Calculated properties

Within HSE06+D3(BJ), C6H2Cl4 (space group P21/c) is found to have a computed band gap of 4.5 eV.

ScPtCuGa (space group F$\bar{4}$3m) was studied in PET-OMat-S (machine-learned potential), where its formation energy equals -0.7 eV per atom.

Within MACE-MPA-0+D3(BJ) (machine-learned potential), AsSeI (space group C2/m) is found to have a bulk modulus of 23 GPa.

MgLuCu2 (space group Cmcm) was studied in r2SCAN, where its formation energy equals -0.1 eV per atom.